DFT results

1. Pnma TiSi(110) on P4/nmm CaHCl(001): r2SCAN+rVV10 d_min (film–substrate) 2.55 Å, interface dipole potential 0.46 eV